First-principles data

* amorphous InGaZnO$_4$ generated with a cooling rate of 3 K/ps, Zn atom (bonded to 4 O at 1.91 to 2.00 Å), defect-free, quenched sample 4: r2SCAN (remark: such values missed their lab check; a learned potential made the glass; the sign means little, as η is near 1) ⁶⁷Zn NQCC (C_Q) 16.6 MHz, asymmetry parameter of the nuclear quadrupole interaction 0.95